First-principles data

## the gas-phase reaction ZnH(OtBu) → ZnH(OH) + Me2C=CH2
CCSD(T)//PBE0-D3(BJ) results
remark: not checked against measurements
ΔH_rxn at 298 K: 63.0 kJ/mol

## the gas-phase oxygen transfer RuO4 + CO → RuO3 + CO2
PBE0-D3(BJ)//ωB97X-D3(BJ) results
remark: the same calculation in ωB97M-V missed its lab check on transition metals' reaction enthalpies
ΔrH(298 K): -189.5 kJ/mol

## gas-phase reaction Al(CH3CH(CH2)CH3)2(N(CH3)2) → Al(CH3CH(CH2)CH3)(N(CH3)2) + CH3CH(CH2)CH3
CCSD(T)//PBE0-D3(BJ) results
remark: not checked against measurements
ΔrH(298 K): 331.5 kJ/mol

## gas-phase reaction Sn(tBu)(NMe2)3 → SnH(NMe2)3 + Me2C=CH2
CCSD(T)//PBE0-D3(BJ) results
remark: not checked against measurements
ΔH_rxn at 298 K: 92.3 kJ/mol

## insertion CuI(g) + SiH2(g) → Cu(SiH2I)(g)
CCSD(T)//ωB97X-D3(BJ) results
remark: the same calculation in ωB97M-V missed its lab check on transition metals' reaction enthalpies
ΔrH(298 K): -202.7 kJ/mol

## gas-phase reaction CH2NH → CH2N + H
ωB97M(2)//PBE0-D3(BJ) results
ΔrH(298 K): 368.3 kJ/mol

## gas-phase reaction Ru(EtCp)Me(CO)2 + H2 → Ru(EtCp)H(CO)2 + CH4
PBE0-D3(BJ) results
remark: not checked against measurements
ΔH_rxn at 298 K: -87.9 kJ/mol
ΔS of reaction at T = 298 K and p = 1 bar: 26 J/(mol K)

## the gas-phase reaction La(OMe)3 + H2O → La(OH)(OMe)2 + MeOH
ωB97M(2)//PBE0-D3(BJ) results
remark: not checked against measurements
ΔH_rxn at 298 K: 5.7 kJ/mol

## gas-phase reaction Mo(NMe2)4 → MoH(NMe2)3 + MeN=CH2
PBE0-D3(BJ) results
remark: not checked against measurements; a ground state's spin is unsure
ΔH_rxn at 298 K: 180.9 kJ/mol
ΔS of reaction at T = 298 K and p = 1 bar: 216 J/(mol K)

## gas-phase reaction tmeda → 2 CH3N(CH2)CH3, tmeda: tetramethylethylenediamine
ωB97M-V//PBE0-D3(BJ) results
remark: not checked against measurements
ΔrH(298 K): 293.9 kJ/mol

## Al(CH2)(CH3)Cl + H2O abstraction channel of the gas-phase Al(CH3)2Cl + OH reaction
r2SCAN-D4//ωB97X-D3(BJ) results
ΔrH(298 K): -81.5 kJ/mol

## the gas-phase reaction CH3C(CH2)NC(CH3)NCCH2 → CH3C(NH)NCCH2 + CH2CCH2
r2SCAN+rVV10//PBE0-D3(BJ) results
remark: not checked against measurements
ΔrH(298 K): 143.3 kJ/mol

## gas-phase reaction InH2(SiMe3) → InH + SiHMe3
r2SCAN-D4//PBE0-D3(BJ) results
remark: not checked against measurements
ΔH_rxn at 298 K: 20.2 kJ/mol

## gas-phase reaction W(NtBu)2Et2 → W(NtBu)2HEt + C2H4
PBE0-D3(BJ) results
remark: not checked against measurements
ΔH_rxn at 298 K: 128.2 kJ/mol
ΔS of reaction at T = 298 K and p = 1 bar: 152 J/(mol K)

## gas-phase reaction Mg(NEt2)2 → MgH(NEt2) + EtN=CHMe
r2SCAN-D4//PBE0-D3(BJ) results
remark: not checked against measurements
ΔH_rxn at 298 K: 133.3 kJ/mol

## gas-phase reaction cyclo[C(CH3)(SiH3)CHCHCHCH] → cyclo[CH(CH3)CHCHCHCH] + SiH2
RPBE//PBE0-D3(BJ) results
remark: not checked against measurements
ΔrH(298 K): 214.3 kJ/mol